Calculated properties

When triclinic LiCoBO3 (space group P-1, no. 2) is calculated with r²SCAN+U, the hole mass (at 29° from the normal to the bc plane) is 18 m_e, the hole mass (at 21° from b) is 21 m_e and the hole mass (at 12° from [1−11]) is 31 m_e. We ran r²SCAN on monoclinic CsGa(SeO3)2 (space group C2/m, no. 12) and found that its hole mass (along b) is 10 m_e, its hole mass (along c) is 14 m_e and its hole mass (normal to the bc plane) is 19 m_e. We ran r²SCAN on orthorhombic Pr3BiO7 (space group Cmcm, no. 63) and found that its hole mass (along a) is 0.94 m_e, its hole mass (along b) is 3.3 m_e and its hole mass (along c) is 7.6 m_e. When monoclinic LiH3As2O7 (space group C2/m, no. 12) is calculated with r²SCAN, the hole mass (normal to the bc plane) is 12 m_e and the hole mass (along c) is 21 m_e. When orthorhombic YBiGeO5 (space group Pbca, no. 61) is calculated with r²SCAN, the hole mass (along b) is 4.1 m_e, the hole mass (along a) is 5.6 m_e and the hole mass (along c) is 6.0 m_e. We ran r²SCAN+rVV10 on triclinic Na2BiAuCl6 (space group P1, no. 1) and found that its hole mass (at 3° from [110]) is 0.70 m_e, its hole mass (at 14° from [1−11]) is 9.7 m_e and its hole mass (at 24° from [011]) is 18 m_e. We ran r²SCAN+rVV10 on FrGeCl3 (space group R3m) and found that its hole mass (in the ab plane) is 0.29 m_e and its hole mass (along c) is 0.27 m_e. When monoclinic (H3O)4(SO4)2·9H2O (space group Cm, no. 8) is calculated with r²SCAN+rVV10, the hole mass (at 10° from the normal to the ab plane) is 9.7 m_e and the hole mass (at 10° from a) is 37 m_e. We ran r²SCAN on triclinic BaCuZn2F8 (space group P-1, no. 2) and found that its hole mass (along [110]) is 2.2 m_e. We ran r²SCAN on hexagonal Sm3WO6(BO3) (space group P6_3, no. 173) and found that its hole mass (in the ab plane) is 11 m_e and its hole mass (along c) is 1.8 m_e. When rhombohedral BiCd2InO6 (space group R3, no. 146) is calculated with r²SCAN, the hole mass (in the ab plane) is 5.0 m_e and the hole mass (along c) is 3.1 m_e. We ran r²SCAN+U on BiMnO3 (space group C2/c) and found that its hole mass (at 31° from c) is 0.56 m_e, its hole mass (at 31° from the normal to the bc plane) is 1.3 m_e and its hole mass (along b) is 2.5 m_e.